DFT results

Formula  Case  Theory  Remark  Result
amorphous In-Ga-Zn oxide (In:Ga:Zn = 2:1:3)  In atom (bonded to 4 O; 3.59 Å from the defect) at an O vacancy holding one H (charge +1; as H on metal; the missing O was bonded to 3 In; nearest metals In at 2.1 Å, In at 2.2 Å, In at 2.6 Å, Ga at 2.7 Å and Ga at 3.2 Å)  HSE06 on r2SCAN geometries  such values missed their lab check, which had only other elements; a learned potential made the glass  quadrupole coupling C_Q of ¹¹⁵In -141 MHz
a-In–Ga–Zn–O with cation ratio In:Ga:Zn = 4:1:1  In atom (bonded to 5 O; 3.31 Å from the defect) at an O vacancy with one H 2.6 Å away (charge -1; as H on metal; the missing O was bonded to 3 In and 1 Zn; the metals nearest to the vacant site are Ga at 1.7 Å, In at 1.7 Å, In at 2.5 Å, In at 2.9 Å and Zn at 3.2 Å)  DFT-r2SCAN  such values missed their lab check, which had only other elements; a learned potential made the glass; metals trap two of the electrons, and in HSE06 such forms are almost never as stable as charge +1; the sign means little, as η is near 1  quadrupole coupling C_Q of ¹¹⁵In 67 MHz; field-gradient asymmetry η 0.99
In-Zn-O in the amorphous phase (In:Zn at. ratio 5:1)  In atom (bonded to 5 O; 3.75 Å from the defect) at an O vacancy (charge 0; the missing O was bonded to 2 In and 1 Zn; nearest metals Zn at 1.7 Å, In at 2.1 Å, In at 2.5 Å, Zn at 2.7 Å and In at 3.0 Å)  HSE06 on r2SCAN geometries  such values missed their lab check, which had only other elements; a learned potential made the glass; it may ionize in a larger cell  quadrupole coupling C_Q of ¹¹⁵In 248 MHz
a-In–Ga–Zn–O with cation ratio In:Ga:Zn = 2:3:1  In atom (with a share of the trapped electrons; neighbours O at 2.11, 2.14, 2.16 and 2.24 Å; nearest metal In at 2.75 Å; 4.32 Å from the defect) at interstitial H (charge -1; as a hydroxyl; nearest metals Ga at 2.5 Å, In at 2.7 Å, Ga at 2.9 Å, In at 2.9 Å and Ga at 3.1 Å)  HSE06 on r2SCAN geometries  such values missed their lab check, which had only other elements; a learned potential made the glass; metals trap two of the electrons, and in HSE06 such forms are almost never as stable as charge +1  quadrupole coupling C_Q of ¹¹⁵In -136 MHz; field-gradient asymmetry η 0.80
amorphous In-Ga oxide (In:Ga = 1:2)  In atom (bonded to 5 O; 2.91 Å from the defect) at an O vacancy (charge +2; the missing O was bonded to 2 In and 1 Ga; nearest metals Ga at 2.2 Å, In at 2.5 Å, Ga at 2.5 Å, In at 2.9 Å and In at 3.5 Å)  DFT-r2SCAN  such values missed their lab check, which had only other elements; a learned potential made the glass  quadrupole coupling C_Q of ¹¹⁵In 314 MHz; field-gradient asymmetry η 0.72
In-Ga-O in the amorphous phase (In:Ga at. ratio 1:5)  In atom (bonded to 5 O at 2.04 to 2.23 Å), defect-free, quenched sample 5  r2SCAN with semicore states  such values missed their lab check, which had only other elements; a learned potential made the glass  quadrupole coupling C_Q of ¹¹⁵In 356 MHz
In-Ga-O in the amorphous phase (In:Ga at. ratio 2:1)  In atom (bonded to 5 O at 2.06 to 2.27 Å), defect-free, quenched sample 5  LAK on r2SCAN geometries  such values missed their lab check, which had only other elements; a learned potential made the glass  quadrupole coupling C_Q of ¹¹⁵In 117 MHz
In-Zn-O in the amorphous phase (In:Zn at. ratio 1:5)  In atom (bonded to 5 O; 2.70 Å from the defect) at interstitial H (charge -1; as a hydroxyl; nearest metals Zn at 2.5 Å, Zn at 2.6 Å, Zn at 2.6 Å, Zn at 2.7 Å and In at 2.7 Å)  LAK on r2SCAN geometries  such values missed their lab check, which had only other elements; a learned potential made the glass; it may ionize in a larger cell; metals trap two of the electrons, and in HSE06 such forms are almost never as stable as charge +1; includes a lasting rearrangement of the glass; the sign means little, as η is near 1  quadrupole coupling C_Q of ¹¹⁵In -304 MHz
In-Ga-O in the amorphous phase (In:Ga at. ratio 3:1)  In atom (bonded to 6 O; 3.29 Å from the defect) at interstitial H (charge -1; as H on metal; nearest metals In at 1.8 Å, In at 2.0 Å, Ga at 2.9 Å, In at 3.1 Å and In at 3.3 Å)  HSE06 on r2SCAN geometries  such values missed their lab check, which had only other elements; a learned potential made the glass; usually not the lowest form at this charge; the sign means little, as η is near 1  quadrupole coupling C_Q of ¹¹⁵In 255 MHz
InGaZnO4 (amorphous)  In atom (with a share of the trapped electrons; neighbours O at 2.08, 2.17 and 2.26 Å; nearest metal Ga at 2.64 Å; 1.57 Å from the defect) at an O vacancy with one H 2.2 Å away (charge -1; as H on metal; the missing O was bonded to 1 In, 1 Ga and 1 Zn; the metals nearest to the vacant site are In at 1.6 Å, Ga at 1.7 Å, Zn at 2.5 Å, Zn at 2.7 Å and Ga at 3.7 Å)  HSE06 on r2SCAN geometries  such values missed their lab check, which had only other elements; a learned potential made the glass; metals trap two of the electrons, and in HSE06 such forms are almost never as stable as charge +1  quadrupole coupling C_Q of ¹¹⁵In 383 MHz; field-gradient asymmetry η 0.78
In-Zn-O in the amorphous phase (In:Zn at. ratio 2:1)  In atom (bonded to 5 O; to 4 O without the defect; 2.71 Å from the defect) at interstitial H (charge -1; as a hydroxyl; nearest metals In at 2.4 Å, In at 2.5 Å, Zn at 2.6 Å, In at 2.7 Å and In at 2.8 Å)  DFT-r2SCAN  such values missed their lab check, which had only other elements; a learned potential made the glass; it may ionize in a larger cell; metals trap two of the electrons, and in HSE06 such forms are almost never as stable as charge +1; includes a lasting rearrangement of the glass  quadrupole coupling C_Q of ¹¹⁵In 197 MHz; field-gradient asymmetry η 0.27
a-In–Ga–Zn–O with cation ratio In:Ga:Zn = 5:1:3  In atom (bonded to 5 O; to 6 O without the defect; 1.39 Å from the defect) at an O vacancy (charge +2; the missing O was bonded to 2 In and 1 Ga; nearest metals In at 1.4 Å, In at 2.5 Å, Zn at 2.9 Å, Ga at 3.0 Å and Zn at 3.3 Å)  LAK on r2SCAN geometries  such values missed their lab check, which had only other elements; a learned potential made the glass; includes a lasting rearrangement of the glass  quadrupole coupling C_Q of ¹¹⁵In 234 MHz